We ran PBEsol on Sc2ZrPd in P4/mmm (+0.5% biaxial strain in the (001) plane) (remark: doubtful: the average over energy may be far from the value at the Fermi level itself, and can even change the other way) and found that its average DOS within approximately ±0.2 eV of the Fermi level is 1.101 states/eV per atom.
When IrPt2PdSi4 in Pm (+1% biaxial strain in the (010) plane) is calculated with r2SCAN+rVV10, the average DOS within approximately ±0.2 eV of the Fermi level is 0.215 states/eV per atom.
When MnCoB2 in Pmc21 (at 4 GPa) is calculated with r²SCAN, the average DOS within approximately ±0.2 eV of the Fermi level is 0.391 states/eV per atom, the spin polarization near EF is -51.41 %, the largest local spin magnetic moment μ_spin is 2.210 Bohr magnetons and the M_orb for the most magnetic atomic species is 0.013 Bohr magnetons.
When V6Cu3Ag in Amm2 (+1% biaxial strain in the (100) plane) is calculated with r²SCAN, the average DOS within approximately ±0.2 eV of the Fermi level is 0.775 states/eV per atom, the elastic strain energy is 2.331 meV/atom and the ⟨σ∥⟩ (tension positive) is 2.838 GPa.
When Pd6Cu in R-3 is calculated with AM05, the average DOS within approximately ±0.2 eV of the Fermi level is 1.803 states/eV per atom.
When CdSnS in Cmcm (at 1 GPa) is calculated with HSE06, the average DOS within approximately ±0.2 eV of the Fermi level is 0.221 states/eV per atom.
When BaPtNiAl5 in Imm2 is calculated with BEEF-vdW, the average DOS within approximately ±0.2 eV of the Fermi level is 0.336 states/eV per atom.
We ran r²SCAN on Au2Mg in P6_3/mmc and found that its average DOS within approximately ±0.2 eV of the Fermi level is 0.287 states/eV per atom.